DFT results

| Compound | Symmetry | System | Theory | Remark | Result |
|---|---|---|---|---|---|
| L12 Cu3Au (111) surface | - | 8.6 Å slab | PBEsol | doubtful: the k-mesh, or the interpolation on it, may be too coarse | work function Φ 5.02 eV |
| titanium hydride (TiH) | Fm-3m | tungsten-on-titanium substitution, 1 of 16 replaced | rSCAN | - | density of states within about 0.4 eV of the Fermi energy 0.720 states/eV per atom |